{"compound": "bare GaAs(110) surface with no adsorbates", "system": "band of the symmetric C-H stretch of CH3 bonded to N (2 modes per cell) at the reacting site after the step SiMe3(NMe2) → SiMe3* + NMe2*, computational cell 1.4 nm² in area", "method": "PBEsol", "remark": "the product may have lower forms", "intensity-weighted harmonic frequency ΣI_iω_i/ΣI_i [cm⁻¹]": 2838}
{"compound": "hydroxylated α-Al2O3(0001) (15.3 bridging OH/nm²)", "system": "band of the O-H stretch of hydrogen-bonded OH bonded to two Al (the lower in wavenumber of 2 such; one mode per cell) at the reacting site before the step O-SiMe3* + AlMe3 → O-AlMe2* + SiMe4 (earlier: SiMe3(NMe2) binds at O-H and loses NMe2 as HNMe2), computational cell 1.4 nm² in area", "method": "r2SCAN+rVV10", "remark": "such values missed their lab check in r2SCAN+rVV10", "ω_harm [cm⁻¹]": 3595, "ν̃_harm with H replaced by ²H [cm⁻¹]": 2617}
{"compound": "clean Si(001)-2×1", "system": "band of the wag of BH2 bonded to Si and Sn (one mode per cell) at the reacting site after the step BH3(g) → BH2* + H* (at the two atoms of one dimer (bare Si and bare Sn)), 2.4 nm² cell", "method": "rev-vdW-DF2", "remark": "the product may have lower forms", "ω_harm [cm⁻¹]": 721}
{"compound": "2H-MoS2", "space_group": "P63/mmc", "system": "N on S's site next to O on S's site, 2H polytype, at the measured lattice, charge -1, C3v symmetry, local vibrational mode: the 2nd highest of 3, 2-fold degenerate", "method": "r2SCAN", "harmonic vibrational wavenumber [cm⁻¹]": 542, "ω_harm (reduced displacement set for functional comparison) [cm⁻¹]": 545, "harmonic LVM frequency (defect nitrogen as ¹⁵N instead of ¹⁴N) [cm⁻¹]": 527, "ω_harm (¹⁶O→¹⁸O at defect O) [cm⁻¹]": 542}
{"compound": "CuAu-I ordered InGaAs2", "space_group": "P-4m2, no. 115", "system": "As vacancy paired with a Si dopant on a Ga site, In and Ga in alternate (001) planes (the real alloy is mostly random), charge 0, Cs symmetry, local vibrational mode: the highest of 3", "method": "RPBE at r2SCAN's lattice", "ω_harm (64-site cell, 1 k-point) [cm⁻¹]": 322}
{"compound": "α-cristobalite SiO2(101) with 4.9 single silanols per nm²", "system": "band of the O-H stretch of OH bonded to Ru and Si (one mode per cell) at the reacting site after the step O-Ru(C5H5)* + HCOOH → O-Ru(O2CH)* + CpH (earlier: RuCp2 binds at O-H and loses Cp as CpH), 1.6 nm² cell", "method": "rev-vdW-DF2", "remark": "such values missed their lab check in r2SCAN+rVV10; the product may have lower forms", "ω_harm [cm⁻¹]": 3640}
{"compound": "OH/H-terminated AlN(10-10) (one OH on each surface Al, one H on each surface N)", "system": "loss peak (mostly the O-H stretch of weakly hydrogen-bonded OH bonded to Al) in the infrared difference spectrum (after less before, reacting groups only, field normal to the surface, 20 cm-1 line width) of the step O-H* + MoO2Cl2 → O-MoO2Cl* + HCl, computational cell 0.9 nm² in area", "method": "r2SCAN+rVV10", "remark": "the product may have lower forms", "ω_harm [cm⁻¹]": 3752}
{"compound": "NH2/NH-terminated β-Si3N4(0001) (6.0 NH2 nm⁻², 6.0 NH nm⁻²)", "system": "band of the twist of NH2 bonded to Ru and Si (mixed with the wag of NH2 bonded to Ru and Si; one mode per cell) at the reacting site after the step Ru(chd)(CO)3 → Ru(chd)(CO)2* + CO (chd = 1,3-cyclohexadiene), computational cell 1.5 nm² in area", "method": "rev-vdW-DF2", "remark": "such values missed their lab check in r2SCAN+rVV10; the product may have lower forms", "ω_harm [cm⁻¹]": 1001}
{"compound": "MgO", "system": "N dopant on an O site paired with a Ga dopant on a Mg site, charge 0, C4v symmetry, local vibrational mode: the only one, mainly a stretch of Ga-N", "method": "HSE06 at r2SCAN's lattice", "remark": "its lab check passed, but had no case like this; may lie within the host's longitudinal optical band", "harmonic vibrational wavenumber [cm⁻¹]": 723}
{"compound": "o-HfO2", "space_group": "Pca2_1, no. 29", "system": "C dopant on an O site, charge +2, at a 4-fold site of O, C1 symmetry, local vibrational mode: the highest of 2, mainly a stretch of O-C", "method": "PBEsol at r2SCAN's lattice", "remark": "its lab check passed, but had no case like this", "harmonic vibrational wavenumber [cm⁻¹]": 864}
{"compound": "clean Mo(110)", "system": "band of the C-H stretch of CH3 bonded to Al and Mo (the lower in wavenumber of 2 such; one mode per cell) at the reacting site after the step AlMe3 → AlMe2* + Me*, computational cell 1.1 nm² in area", "method": "r2SCAN+rVV10", "remark": "such values missed their lab check in r2SCAN+rVV10; the product may have lower forms", "ω_harm [cm⁻¹]": 2717, "0→1 transition wavenumber (Morse oscillator estimate) [cm⁻¹]": 2586, "ν̃_harm with H replaced by ²H [cm⁻¹]": 1981}
{"compound": "NH2/H-terminated GaN(10-10) (one NH2 on each surface Ga, one H on each surface N)", "system": "band of the symmetric C-H stretch of CH3 bonded to Si (3 modes per cell) at the reacting site after the step N-H* + SiMe3(NMe2) → N-SiMe3* + HNMe2, computational cell 1.0 nm² in area", "method": "PBEsol", "remark": "another conformer than in r2SCAN+rVV10; the product may have lower forms", "intensity-weighted harmonic frequency ΣI_iω_i/ΣI_i [cm⁻¹]": 2937}
{"compound": "hexagonal La2O3", "space_group": "P-3m1, no. 164", "system": "N dopant on an O site paired with an Al dopant on a La site, charge +2, at a 4-fold site of O, C1 symmetry, local vibrational mode: the 2nd highest of 5", "method": "PBEsol at r2SCAN's lattice", "remark": "its lab check passed, but had no case like this", "harmonic vibrational wavenumber [cm⁻¹]": 687}
{"compound": "ZnSe", "system": "H in an interstitial position paired with H in an interstitial position, charge 0, D2d symmetry, local vibrational mode: the highest of 3, mainly a stretch of H-H", "method": "r2SCAN", "harmonic vibrational wavenumber [cm⁻¹]": 4244, "ω_harm (64-site cell, 1 k-point) [cm⁻¹]": 4260, "harmonic LVM frequency ω after D substitution of both H atoms in the defect [cm⁻¹]": 3002}
{"compound": "cubic Sc2O3", "space_group": "Ia-3", "system": "F on O's site next to interstitial H, charge 0, C1 symmetry, local vibrational mode: the 3rd highest of 3", "method": "RPBE at r2SCAN's lattice", "ω_harm (80-site cell, 1 k-point) [cm⁻¹]": 899}
{"compound": "a-InGaZnO4 with 6.9 surface OH sites per nm²", "system": "band of the bend of OH bonded to Ga and In (the 2nd highest in wavenumber of 3 such; one mode per cell) at the reacting site after the step O-H* + O-SiH2(NEt2)* → (O)2SiH2* + HNEt2 (earlier: SiH2(NEt2)2 binds at O-H and loses NEt2 as HNEt2), computational cell 1.2 nm² in area", "method": "PBEsol", "remark": "such values missed their lab check in r2SCAN+rVV10; one small patch, and a learned potential made the glass; the product may have lower forms", "ω_harm [cm⁻¹]": 924}